{"formula": "In-Ga compound InGa2", "sg": "#65", "xc": "r²SCAN", "4p-projected electron count per Ga site in the occupied bands": 1.8, "E_F-referenced center of mass of the occupied Ga 4p partial DOS [eV]": -3.98}
{"formula": "HfZrMnCo", "sg": "P4mm", "xc": "r²SCAN", "5d-projected electron count per Hf site in the occupied bands": 3.3, "E_F-referenced center of mass of the occupied Hf 5d partial DOS [eV]": -2.14, "4d-projected electron count per Zr site in the occupied bands": 3.2, "E_F-referenced center of mass of the occupied Zr 4d partial DOS [eV]": -2.06, "3d-projected electron count per Mn site in the occupied bands": 5.6, "E_F-referenced center of mass of the occupied Mn 3d partial DOS [eV]": -2.45}
{"formula": "LaPtSb", "sg": "P3m1", "xc": "r2SCAN+rVV10", "5d-projected electron count per La site in the occupied bands": 2.0, "E_F-referenced center of mass of the occupied La 5d partial DOS [eV]": -2.75, "4f-projected electron count per La site in the occupied bands": 0.2, "E_F-referenced center of mass of the occupied La 4f partial DOS [eV]": -1.90, "5d-projected electron count per Pt site in the occupied bands": 9.1, "E_F-referenced center of mass of the occupied Pt 5d partial DOS [eV]": -3.35}
{"formula": "Fe-Pd-Pt compound Fe2PdPt", "sg": "#65", "xc": "r²SCAN", "3d-projected electron count per Fe site in the occupied bands": 6.5, "E_F-referenced center of mass of the occupied Fe 3d partial DOS [eV]": -3.26, "4d-projected electron count per Pd site in the occupied bands": 9.3, "E_F-referenced center of mass of the occupied Pd 4d partial DOS [eV]": -3.49, "5d-projected electron count per Pt site in the occupied bands": 9.0, "E_F-referenced center of mass of the occupied Pt 5d partial DOS [eV]": -3.83}
{"formula": "LaSc2Ag2Sn2", "sg": "R-3m", "xc": "r²SCAN", "5d-projected electron count per La site in the occupied bands": 2.2, "E_F-referenced center of mass of the occupied La 5d partial DOS [eV]": -2.06, "4f-projected electron count per La site in the occupied bands": 0.1, "E_F-referenced center of mass of the occupied La 4f partial DOS [eV]": -1.70, "3d-projected electron count per Sc site in the occupied bands": 1.9, "E_F-referenced center of mass of the occupied Sc 3d partial DOS [eV]": -2.19}
{"formula": "C12H10Li2O6", "sg": "#15", "xc": "r2SCAN+rVV10", "1s-projected electron count per H site in the occupied bands": 0.6, "mean energy of the filled hydrogen 1s states measured from the valence band edge [eV]": -6.31, "2p-projected electron count per C site in the occupied bands": 2.7, "mean energy of the filled carbon 2p states measured from the valence band edge [eV]": -5.02, "2p-projected electron count per O site in the occupied bands": 4.9, "mean energy of the filled oxygen 2p states measured from the valence band edge [eV]": -3.87}
{"formula": "Co3OF5", "sg": "Pm", "xc": "r2SCAN+U", "3d-projected electron count per Co site in the occupied bands": 7.0, "mean energy of the filled cobalt 3d states measured from the valence band edge [eV]": -3.13, "2p-projected electron count per O site in the occupied bands": 5.0, "mean energy of the filled oxygen 2p states measured from the valence band edge [eV]": -2.96, "2p-projected electron count per F site in the occupied bands": 5.7, "mean energy of the filled fluorine 2p states measured from the valence band edge [eV]": -4.64}
{"formula": "NbTlOCl4", "sg": "#5", "xc": "r2SCAN+rVV10", "6s-projected electron count per Tl site in the occupied bands": 1.9, "mean energy of the filled thallium 6s states measured from the valence band edge [eV]": -2.85, "6p-projected electron count per Tl site in the occupied bands": 0.5, "mean energy of the filled thallium 6p states measured from the valence band edge [eV]": -2.54, "4d-projected electron count per Nb site in the occupied bands": 2.8, "mean energy of the filled niobium 4d states measured from the valence band edge [eV]": -3.63}
{"formula": "C6H8MnO4S2", "sg": "#18", "xc": "r2SCAN+rVV10", "2p-projected electron count per O site in the occupied bands": 4.7, "mean energy of the filled oxygen 2p states measured from the valence band edge [eV]": -4.87, "3p-projected electron count per S site in the occupied bands": 3.9, "mean energy of the filled sulfur 3p states measured from the valence band edge [eV]": -3.87}
{"formula": "Ti-Cr-Ni compound Ti9Cr4Ni", "sg": "#194", "xc": "r²SCAN", "3d-projected electron count per Ti site in the occupied bands": 2.9, "E_F-referenced center of mass of the occupied Ti 3d partial DOS [eV]": -1.36, "3d-projected electron count per Cr site in the occupied bands": 5.2, "E_F-referenced center of mass of the occupied Cr 3d partial DOS [eV]": -1.79, "3d-projected electron count per Ni site in the occupied bands": 8.8, "E_F-referenced center of mass of the occupied Ni 3d partial DOS [eV]": -3.00}
{"formula": "CdMnIn2Cl6 (cadmium manganese indium chloride)", "sg": "#148", "xc": "r2SCAN+U+rVV10", "4d-projected electron count per Cd site in the occupied bands": 10, "mean energy of the filled cadmium 4d states measured from the valence band edge [eV]": -7.66, "3d-projected electron count per Mn site in the occupied bands": 5.2, "mean energy of the filled manganese 3d states measured from the valence band edge [eV]": -3.06, "5s-projected electron count per In site in the occupied bands": 2.0, "mean energy of the filled indium 5s states measured from the valence band edge [eV]": -1.70}
{"formula": "PdLaPO", "sg": "#129", "xc": "r²SCAN", "3p-projected electron count per P site in the occupied bands": 3.7, "E_F-referenced center of mass of the occupied P 3p partial DOS [eV]": -3.84, "2p-projected electron count per O site in the occupied bands": 4.7, "E_F-referenced center of mass of the occupied O 2p partial DOS [eV]": -4.01}
{"formula": "La-Pt-Sn compound La5Pt2Sn", "sg": "#140", "xc": "r²SCAN", "5d-projected electron count per La site in the occupied bands": 2.1, "E_F-referenced center of mass of the occupied La 5d partial DOS [eV]": -1.92, "4f-projected electron count per La site in the occupied bands": 0.2, "E_F-referenced center of mass of the occupied La 4f partial DOS [eV]": -1.79, "5d-projected electron count per Pt site in the occupied bands": 8.8, "E_F-referenced center of mass of the occupied Pt 5d partial DOS [eV]": -3.59}
{"formula": "YZnIn6", "sg": "P4/mmm", "xc": "r²SCAN", "4d-projected electron count per Y site in the occupied bands": 2.3, "E_F-referenced center of mass of the occupied Y 4d partial DOS [eV]": -1.95, "3d-projected electron count per Zn site in the occupied bands": 10, "E_F-referenced center of mass of the occupied Zn 3d partial DOS [eV]": -7.39, "5s-projected electron count per In site in the occupied bands": 1.2, "E_F-referenced center of mass of the occupied In 5s partial DOS [eV]": -5.06}
{"formula": "C15H18Cl2O3", "sg": "#2", "xc": "r2SCAN+rVV10", "3p-projected electron count per Cl site in the occupied bands": 5.1, "mean energy of the filled chlorine 3p states measured from the valence band edge [eV]": -2.63}
{"formula": "LaY2Al6", "sg": "P6/mmm", "xc": "r²SCAN", "5d-projected electron count per La site in the occupied bands": 2.6, "E_F-referenced center of mass of the occupied La 5d partial DOS [eV]": -2.03, "4f-projected electron count per La site in the occupied bands": 0.1, "E_F-referenced center of mass of the occupied La 4f partial DOS [eV]": -1.58, "4d-projected electron count per Y site in the occupied bands": 2.2, "E_F-referenced center of mass of the occupied Y 4d partial DOS [eV]": -1.94}